Task: estimate the AM05 result for Cr1 Na2 Sc1 Se4 in P2/m (spins 120° spiral).
Answer: maximum local spin moment 2.964 μ_B and relative energy (ferromagnetic start = 0) 15.63 meV per Cr atom

Q: What does TPSS give for Mo1 Nb1 in R-3m (remark: doubtful: it includes the strain energy of another functional's geometry)?
A: The ΔE relative to Imm2 is 382.1 meV per atom.

Task: estimate the DFT-PBEsol result for C4 Nb1 W2 Zr1 in Imma (Imma order with 62% unlike pairs).
Answer: density of states within about 0.4 eV of the Fermi energy 0.389 states/eV per atom, ω_max(Γ) of the simulation cell 755.0 cm⁻¹ and energy per atom referenced to the P2/m atomic arrangement 52.14 meV per atom

Task: estimate the DFT-PBEsol result for alpha-nickel(II) molybdate (+1.6% biaxial strain in the (100) plane).
Answer: net magnetization 0.3 μB per atom

Task: estimate the HISS result for Np1 Sn3 in P4/mmm (+1% biaxial strain in the (100) plane).
Answer: net magnetization 0.0 μB per atom

Task: estimate the hybrid DFT (HSE06) result for FeCo2Ni9 in P4/mmm (at 8 GPa).
Answer: computed energy gap 0.0 eV

Task: estimate the hybrid DFT (HSE06) result for Sr9Te2SeC9 in P-62m.
Answer: computed energy gap 1.8 eV

Q: What does hybrid DFT (HSE06) give for In3GaN3Sb in P3m1?
A: The computed energy gap is 0.0 eV.

Task: estimate the DFT-PBEsol result for a two-dimensional structure of F1 I1 Pb1 (+2% uniaxial strain in its plane, at right angles to a shortest lattice vector, other dimensions held) (remark: without LO-TO splitting).
Answer: highest-frequency Γ mode without LO–TO splitting 325 cm⁻¹

Task: estimate the GW (G0W0@PBEsol) result for Cs3 F1 H2 in I4/mmm.
Answer: computed smallest direct gap 4.766 eV and median energy of optical transitions 13.20 eV

Task: estimate the PBEsol+DMFT result for Mo2 Te4 V1 in P-1.
Answer: computed energy gap 0.0 eV

Task: estimate the MACE-MPA-0 (machine-learned potential) result for Pd2AgCu3 in I4/mmm (I4/mmm order with 67% unlike pairs).
Answer: atomic volume 14 A^3/atom